compound & space group & case & functional & result \\
\hline
Sr2Cu3Ge & R-3m & - & DFT-r2SCAN & elastic constant C33 86.44 GPa; elastic constant C44 21.49 GPa; Voigt-Reuss-Hill Poisson ratio ν_VRH 0.310; longitudinal sound velocity vl (polycrystalline) 3.901 km s⁻¹; S-wave velocity of the polycrystalline material 2.046 km s⁻¹; Debye temperature derived from elastic moduli 252.0 K \\
tetragonal MgNiP & P4/nmm, #129 & - & DFT-PBEsol & elastic constant C33 200.5 GPa; elastic constant C44 62.52 GPa; Voigt-Reuss-Hill Poisson ratio ν_VRH 0.281; longitudinal sound velocity vl (polycrystalline) 6.512 km s⁻¹; S-wave velocity of the polycrystalline material 3.594 km s⁻¹; Debye temperature derived from elastic moduli 496.1 K \\
tetragonal Co2HfSi2 & I4/mmm, #139 & external pressure of 4 GPa & DFT-PBEsol & elastic constant C33 383.0 GPa; elastic constant C44 128.3 GPa; Voigt-Reuss-Hill Poisson ratio ν_VRH 0.271; longitudinal sound velocity vl (polycrystalline) 6.475 km s⁻¹; S-wave velocity of the polycrystalline material 3.630 km s⁻¹; Debye temperature derived from elastic moduli 515.2 K \\
tetragonal Ti3Pt2Al & P4/mmm, #123 & - & DFT-HSE06 & elastic constant C33 279.3 GPa; elastic constant C44 115.3 GPa; Voigt-Reuss-Hill Poisson ratio ν_VRH 0.317; longitudinal sound velocity vl (polycrystalline) 5.202 km s⁻¹; S-wave velocity of the polycrystalline material 2.691 km s⁻¹; Debye temperature derived from elastic moduli 360.3 K \\
tetragonal Al2LaInSi & I4mm, #107 & - & DFT-PBEsol & elastic constant C33 101.3 GPa; elastic constant C44 18.90 GPa; Drude plasma energy ħω_p averaged over directions 4.596 eV; in-plane Drude plasma frequency 4.312 eV; Drude plasma energy ħω_p along the c axis 5.116 eV; directionally averaged resistivity–mean free path product 15.71 10⁻¹⁶ Ω m² \\
W3Mo3Al2C4 & P-3m1 & - & DFT-PBEsol & elastic constant C33 390.4 GPa; elastic constant C44 114.0 GPa; Voigt-Reuss-Hill Poisson ratio ν_VRH 0.301; longitudinal sound velocity vl (polycrystalline) 6.070 km s⁻¹; S-wave velocity of the polycrystalline material 3.238 km s⁻¹; Debye temperature derived from elastic moduli 466.9 K \\
SrBiPO6 & P312 & - & DFT-PBEsol & elastic constant C33 118.2 GPa; elastic constant C44 40.47 GPa; Voigt-Reuss-Hill Poisson ratio ν_VRH 0.303; longitudinal sound velocity vl (polycrystalline) 5.362 km s⁻¹; S-wave velocity of the polycrystalline material 2.853 km s⁻¹; Debye temperature derived from elastic moduli 399.8 K \\
Li2TlPO4 & I-42m & - & DFT-PBEsol & elastic constant C33 93.10 GPa; elastic constant C44 3.09 GPa; Voigt-Reuss-Hill Poisson ratio ν_VRH 0.411 \\
NaLiBe2As2 & P-3m1 & - & AM05 & elastic constant C33 40.84 GPa; elastic constant C44 20.12 GPa; Voigt-Reuss-Hill Poisson ratio ν_VRH 0.192; longitudinal sound velocity vl (polycrystalline) 5.363 km s⁻¹; S-wave velocity of the polycrystalline material 3.310 km s⁻¹; Debye temperature derived from elastic moduli 424.3 K \\
tetragonal BaPdAlSi2 & I-4m2, #119 & - & DFT-PBEsol & elastic constant C33 142.8 GPa; elastic constant C44 61.36 GPa; Drude plasma energy ħω_p averaged over directions 4.074 eV; in-plane Drude plasma frequency 4.468 eV; Drude plasma energy ħω_p along the c axis 3.140 eV; directionally averaged resistivity–mean free path product 20.86 10⁻¹⁶ Ω m² \\
rhombohedral TiTa5C3 & R3, #146 & - & DFT-PBEsol & elastic constant C33 499.9 GPa; elastic constant C44 55.94 GPa; Voigt-Reuss-Hill Poisson ratio ν_VRH 0.333; longitudinal sound velocity vl (polycrystalline) 5.248 km s⁻¹; S-wave velocity of the polycrystalline material 2.625 km s⁻¹; Debye temperature derived from elastic moduli 368.6 K \\
tetragonal HfTiHg & P4/nmm, #129 & - & DFT-PBEsol & elastic constant C33 133.6 GPa; elastic constant C44 55.70 GPa; Voigt-Reuss-Hill Poisson ratio ν_VRH 0.366 \\
NaLi2Sb & R3m & - & DFT-PBEsol & elastic constant C33 24.09 GPa; elastic constant C44 6.39 GPa; Voigt-Reuss-Hill Poisson ratio ν_VRH 0.199; longitudinal sound velocity vl (polycrystalline) 3.720 km s⁻¹; S-wave velocity of the polycrystalline material 2.280 km s⁻¹; Debye temperature derived from elastic moduli 258.2 K \\
tetragonal Ta2AgAl & I4/mmm, #139 & - & DFT-PBEsol & elastic constant C33 235.2 GPa; elastic constant C44 110.7 GPa; Drude plasma energy ħω_p averaged over directions 5.338 eV; in-plane Drude plasma frequency 6.056 eV; directionally averaged resistivity–mean free path product 10.87 10⁻¹⁶ Ω m²; ρ0λ within the basal plane 8.906 10⁻¹⁶ Ω m² \\
trigonal CoNiCuGa2 & P3m1, #156 & - & DFT-HSE06 & elastic constant C33 276.9 GPa; elastic constant C44 37.67 GPa; Voigt-Reuss-Hill Poisson ratio ν_VRH 0.343; longitudinal sound velocity vl (polycrystalline) 5.100 km s⁻¹; S-wave velocity of the polycrystalline material 2.494 km s⁻¹; Debye temperature derived from elastic moduli 353.2 K \\
WCrN & P4/nmm & - & DFT-PBEsol & elastic constant C33 579.8 GPa; elastic constant C44 119.1 GPa; Voigt-Reuss-Hill Poisson ratio ν_VRH 0.298; longitudinal sound velocity vl (polycrystalline) 6.527 km s⁻¹; S-wave velocity of the polycrystalline material 3.502 km s⁻¹; Debye temperature derived from elastic moduli 532.4 K \\
Ca2Zn2SiGe & P-6m2 & - & DFT-r2SCAN & elastic constant C33 70.25 GPa; elastic constant C44 39.83 GPa; Voigt-Reuss-Hill Poisson ratio ν_VRH 0.181; longitudinal sound velocity vl (polycrystalline) 5.480 km s⁻¹; S-wave velocity of the polycrystalline material 3.421 km s⁻¹; Debye temperature derived from elastic moduli 404.7 K \\
tetragonal Ba2TiS2Se2 & I4/mmm, #139 & - & DFT-PBEsol & elastic constant C33 103.3 GPa; elastic constant C44 18.55 GPa; Voigt-Reuss-Hill Poisson ratio ν_VRH 0.288; longitudinal sound velocity vl (polycrystalline) 4.396 km s⁻¹; S-wave velocity of the polycrystalline material 2.397 km s⁻¹; Debye temperature derived from elastic moduli 269.5 K \\
trigonal CsNa2ScP2O8 & P-3m1, #164 & - & DFT-PBEsol & elastic constant C33 74.74 GPa; elastic constant C44 45.58 GPa; Voigt-Reuss-Hill Poisson ratio ν_VRH 0.249; longitudinal sound velocity vl (polycrystalline) 5.908 km s⁻¹; S-wave velocity of the polycrystalline material 3.414 km s⁻¹; Debye temperature derived from elastic moduli 472.8 K \\
Sn2Si3C4Ge & P3m1 & - & DFT-PBEsol & elastic constant C33 324.7 GPa; elastic constant C44 69.24 GPa; Voigt-Reuss-Hill Poisson ratio ν_VRH 0.260; HV (empirical estimate) 11.76 GPa; longitudinal sound velocity vl (polycrystalline) 6.854 km s⁻¹; S-wave velocity of the polycrystalline material 3.905 km s⁻¹ \\
rhombohedral Ti3Mo3Au2 & R32, #155 & - & DFT-PBEsol & elastic constant C33 284.7 GPa; elastic constant C44 96.71 GPa; Voigt-Reuss-Hill Poisson ratio ν_VRH 0.321; longitudinal sound velocity vl (polycrystalline) 5.349 km s⁻¹; S-wave velocity of the polycrystalline material 2.749 km s⁻¹; Debye temperature derived from elastic moduli 365.9 K \\
rhombohedral LuRhF6 & R-3, #148 & - & DFT-PBEsol & elastic constant C33 56.43 GPa; elastic constant C44 37.07 GPa; longitudinal sound velocity vl (polycrystalline) 2.759 km s⁻¹; S-wave velocity of the polycrystalline material 1.975 km s⁻¹; Debye temperature derived from elastic moduli 258.3 K \\
tetragonal Na2CdO2 & I4/mmm, #139 & - & DFT-PBEsol & elastic constant C33 172.6 GPa; elastic constant C44 6.34 GPa; Voigt-Reuss-Hill Poisson ratio ν_VRH 0.328 \\
trigonal Al2B2P3As & P3m1, #156 & - & DFT-PBEsol & elastic constant C33 293.1 GPa; elastic constant C44 39.03 GPa; Voigt-Reuss-Hill Poisson ratio ν_VRH 0.275; HV (empirical estimate) 8.157 GPa; longitudinal sound velocity vl (polycrystalline) 7.470 km s⁻¹; S-wave velocity of the polycrystalline material 4.163 km s⁻¹ \\